DFT results

- HF2⁻-mediated Ta–O bond scission in the Ta2O5 model cluster TaO(OH)2-OTaO(OH)2 in water, 1 further explicit water, etchant at 1 mol/L, a path on which the metal first binds the new group: ωB97M-V/SMD//B3LYP-D4 (remark: this method missed its lab check; the metal has fewer neighbors than in many solids, so may react far more easily than its film; the metal may hold too few waters; with so few waters the barrier may be far off; ωB97M-V's barriers on metals are below measured ones; forms with a further bridge, which can be much lower, were left out) gas-phase electronic part of the Gibbs energy barrier at 25 °C 83.9 kJ/mol, continuum solvation part of the Gibbs energy barrier at 25 °C -24.9 kJ/mol, zero-point part of the Gibbs energy barrier at 25 °C 1.1 kJ/mol, thermal enthalpy part of the Gibbs energy barrier at 25 °C -1.8 kJ/mol, entropic (-TΔS) part of the Gibbs energy barrier at 25 °C 2.4 kJ/mol
- the aqueous oxidation of the Ge-Si bond of GeH(OH)2-SiH3 (a cluster model of SiGe) by H2O2 with HF, 3 further explicit waters, etchant at 1 mol/L, its parts already together, multistep oxidation: ωB97M-V/SMD//B3LYP-D4 (remark: this method missed its lab check; B3LYP-D4 and ωB97M-V disagree, so the saddle may be misplaced; ωB97M-V's barriers for Ge and SiGe are far above those from measured etch rates) gas-phase electronic part of the Gibbs energy barrier at 25 °C 79.2 kJ/mol, continuum solvation part of the Gibbs energy barrier at 25 °C 14.1 kJ/mol, zero-point part of the Gibbs energy barrier at 25 °C -15.7 kJ/mol, thermal enthalpy part of the Gibbs energy barrier at 25 °C -1.5 kJ/mol, entropic (-TΔS) part of the Gibbs energy barrier at 25 °C 3.2 kJ/mol
- aqueous SiH3-Br + H2O reaction (Si–Br cleavage assisted by HF), 3 further explicit waters, etchant at 1 mol/L, associative path: ωB97M-V/SMD//B3LYP-D4 (remark: this method missed its lab check; another of the molecules may react from a side branch more easily; another path, with a much lower barrier, may be taken instead; rough, as its top isn't a saddle) gas-phase electronic part of the Gibbs energy barrier at 25 °C -14.6 kJ/mol, continuum solvation part of the Gibbs energy barrier at 25 °C -0.3 kJ/mol, zero-point part of the Gibbs energy barrier at 25 °C 2.3 kJ/mol, thermal enthalpy part of the Gibbs energy barrier at 25 °C 3.1 kJ/mol, entropic (-TΔS) part of the Gibbs energy barrier at 25 °C 39.6 kJ/mol
- the aqueous cleavage of the Si-P bond of SiF3-PH2 (a cluster model of phosphorus-doped silicon) by water, 3 further explicit waters, in pure water, associative path: ωB97M-V/SMD//B3LYP-D4 (remark: this method missed its lab check) gas-phase electronic part of the Gibbs energy barrier at 25 °C 41.6 kJ/mol, continuum solvation part of the Gibbs energy barrier at 25 °C -35.3 kJ/mol, zero-point part of the Gibbs energy barrier at 25 °C -3.3 kJ/mol, thermal enthalpy part of the Gibbs energy barrier at 25 °C -2.3 kJ/mol, entropic (-TΔS) part of the Gibbs energy barrier at 25 °C 47.9 kJ/mol